First-principles data

| Formula | Space group | Case | Theory | As–N nearest-neighbour bond length for charge +6 [angstrom] | off-center distance of the As dopant, charge state +6 [angstrom] | As–N nearest-neighbour bond length for charge +2 [angstrom] | off-center distance of the As dopant, charge state +2 [angstrom] | As–Al nearest-neighbour bond length for charge +1 [angstrom] | off-center distance of the As dopant, charge state +1 [angstrom] |
|---|---|---|---|---|---|---|---|---|---|
| Al7 In1 N8 | Cm | arsenic-on-nitrogen substitution, chemically ordered alloy, 2a site, 4 Al neighbors, mean bond length 1.94 Å | HSE06 | 1.84 | 1.44 | 2.00 | 0.32 | 2.32 | 0.08 |